{"formula": "atomic P on the Al-terminated γ-TiAl(110) surface", "case": "indices of the four-atom cell, 1.5 P atoms/nm², most stable site", "xc": "rev-vdW-DF2", "maximum host-atom displacement [Å]": 0.21, "elastic energy of the host crystal [eV]": 0.18}
{"formula": "subsurface O_i in Rh(100)", "case": "weakest-bound O at 10.4 atoms/nm² (6/cell), most stable site at 2.15–4.3 Å depth, others still adsorbed", "xc": "rev-vdW-DF2", "remark": "the layer reconstructs the surface, and other reconstructions may be lower", "largest O-induced displacement of a host atom (all O atoms in the cell combined) [Å]": 1.50, "host deformation energy E_def (per cell, all O atoms combined) [eV]": 3.42}
{"formula": "TS geometry for migration of atomic hydrogen into W(110)", "case": "H overlayer of areal density 15.8 nm⁻² (9 atoms per cell), most weakly held atom between its optimal sites on the surface and no more than 2.15 Å beneath it, remainder left adsorbed", "xc": "rev-vdW-DF2", "remark": "the saddle leads to a state with another adatom moved", "largest H-induced displacement of a host atom (all H atoms in the cell combined) [Å]": 0.27, "host deformation energy E_def (per cell, all H atoms combined) [eV]": 0.54}
{"formula": "TS geometry for migration of atomic nitrogen into Ta(110)", "case": "1.6 × 10¹⁴ N atoms/cm², between the preferred adsorption site and the preferred site up to 2.15 Å below the surface", "xc": "rev-vdW-DF2", "maximum host-atom displacement [Å]": 0.45, "elastic energy of the host crystal [eV]": 0.92}
{"formula": "TS geometry for migration of atomic fluorine into Ru(0001)", "case": "1.7 F atoms/nm², between its most stable site on the surface and that 2.15 to 4.3 Å deep", "xc": "rev-vdW-DF2", "maximum host-atom displacement [Å]": 0.32, "elastic energy of the host crystal [eV]": 3.00}
{"formula": "transition state for diffusion of O into the Si-terminated tetragonal WSi2(112) surface", "case": "O overlayer of areal density 9.7 nm⁻² (8 atoms per cell), most weakly held atom between its optimal sites on the surface and no more than 2.15 Å beneath it, remainder left adsorbed", "xc": "rev-vdW-DF2", "remark": "the layer reconstructs the surface, and other reconstructions may be lower", "largest O-induced displacement of a host atom (all O atoms in the cell combined) [Å]": 1.45, "host deformation energy E_def (per cell, all O atoms combined) [eV]": 5.12}
{"formula": "B/NiAl(110) (Al–Ni-terminated surface)", "case": "B at its most stable site, 1.4 atoms/nm²", "xc": "rev-vdW-DF2", "maximum host-atom displacement [Å]": 0.34, "elastic energy of the host crystal [eV]": 0.48}
{"formula": "interstitial F in the subsurface of Al/Sc-terminated Al3Sc(111)", "case": "1.1 F/nm², most stable site at depth ≤ 2.15 Å", "xc": "rev-vdW-DF2", "maximum host-atom displacement [Å]": 0.66, "elastic energy of the host crystal [eV]": 0.66}
{"formula": "subsurface N_i in Ir(100)", "case": "N: 1.7 at./nm², strongest-binding site 2.15–4.3 Å deep", "xc": "rev-vdW-DF2", "remark": "the real surface reconstructs, unlike this one", "maximum host-atom displacement [Å]": 0.31, "elastic energy of the host crystal [eV]": 1.84}
{"formula": "TS geometry for migration of atomic fluorine into Cu(111)", "case": "2.0 × 10¹⁴ F atoms/cm², between the preferred adsorption site and the preferred site up to 2.15 Å below the surface", "xc": "rev-vdW-DF2", "maximum host-atom displacement [Å]": 1.26, "elastic energy of the host crystal [eV]": 1.55}
{"formula": "nitrogen atom adsorbed on the (111) surface of molybdenum", "case": "N at its most stable site, 1.9 atoms/nm²", "xc": "rev-vdW-DF2", "maximum host-atom displacement [Å]": 0.23, "elastic energy of the host crystal [eV]": 0.45}
{"formula": "Al-terminated RuAl(100) with N at the transition state for inward diffusion", "case": "N overlayer of areal density 9.8 nm⁻² (7 atoms per cell), most weakly held atom between its optimal sites on the surface and no more than 2.15 Å beneath it, remainder left adsorbed", "xc": "rev-vdW-DF2", "largest N-induced displacement of a host atom (all N atoms in the cell combined) [Å]": 0.54, "host deformation energy E_def (per cell, all N atoms combined) [eV]": 5.61}
{"formula": "Si-terminated CoSi2(111) with H at the transition state for inward diffusion", "case": "H overlayer of areal density 10.1 nm⁻² (5 atoms per cell), most weakly held atom between its optimal sites on the surface and no more than 2.58 Å beneath it, remainder left adsorbed", "xc": "rev-vdW-DF2", "remark": "the saddle leads to a state with another adatom moved", "largest H-induced displacement of a host atom (all H atoms in the cell combined) [Å]": 0.29, "host deformation energy E_def (per cell, all H atoms combined) [eV]": 0.88}
{"formula": "subsurface nitrogen occupying an interstitial position in Si-terminated C54-type TiSi2(111)", "case": "axes a < b < c, 1.5 N atoms/nm², most stable site up to 2.15 Å deep", "xc": "rev-vdW-DF2", "remark": "the clean surface is partly reconstructed", "maximum host-atom displacement [Å]": 0.86, "elastic energy of the host crystal [eV]": 1.17}
{"formula": "atomic F on the Si-terminated Mo3Si(110) surface", "case": "1.5 F atoms/nm², most stable site", "xc": "rev-vdW-DF2", "maximum host-atom displacement [Å]": 0.17, "elastic energy of the host crystal [eV]": 0.12}
{"formula": "subsurface H_i in Pt(111)", "case": "H: 2.1 at./nm², strongest-binding site 2.15–4.3 Å deep", "xc": "rev-vdW-DF2", "maximum host-atom displacement [Å]": 0.11, "elastic energy of the host crystal [eV]": 0.16}